When BaTiO₂Te (I4mm) is calculated with DFT (PBEsol), the density of states within about 0.2 eV of the Fermi level is 0.302 states/eV per atom.
We ran DFT (LDA) on Ir2Au2Ga3Al3 (Pm) (+1.6% uniaxial strain along [001]) and found that its density of states within about 0.2 eV of the Fermi level is 0.217 states/eV per atom, its energy relative to the unstrained cell is 2.024 meV/atom and its uniaxial stress, positive in tension is 2.510 GPa.
We ran DFT (PBE) on wurtzite InAs ((0001) in-plane biaxial strain of +1%) and found that its energy relative to the unstrained cell is 1.885 meV/atom and its mean in-plane stress, positive in tension is 1.024 GPa.
We ran SevenNet-l3i5 (machine-learned potential) on WNi (R3̄m) and found that its volume is 14 Å³/atom.